bare amorphous Al$_2$O$_3$, recoil ejection of Al from the surface, Al atom 1.23 Å below the topmost atom, with 4 Al-O bonds to the surface, 19.55 eV recoil along the outward surface normal, 1.11 nm² cell, 0 K, single trajectory | r2SCAN molecular dynamics (remark: a learned potential made the glass) | magnetic moment within the Al's atomic spheres (at 41.75 fs): 0.00 μB | magnetic moment within the Al's atomic spheres (at 49.37 fs): 0.01 μB | magnetic moment within the Al's atomic spheres (at 59.38 fs): 0.01 μB | magnetic moment within the Al's atomic spheres (at 70.33 fs): 0.02 μB | magnetic moment within the Al's atomic spheres (at 80.11 fs): 0.03 μB